GFN1-xTB (tight binding) predicts that a neutral S vacancy (site 1 of 7) in Nb2Mo2S7Se (space group Pm) (24-atom cell) has a density of states within about 0.4 eV of the Fermi energy of 0.543 states/eV per atom.